| compound | symmetry | theory | formation enthalpy [eV atom⁻¹] |
|---|---|---|---|
| CuRuF₅ | #44 | DFT (r2SCAN) | -1.77 |